According to DFT (r2SCAN), hydrogen at the Σ27 (115)[1-10] symmetric tilt boundary in face-centered cubic copper (most stable interstitial site, one solute atom per 1.00 nm²) (remark: this method missed its lab check) has an impurity segregation energy, bulk Cu interstitial site as zero (negative = exothermic segregation) of -0.14 eV.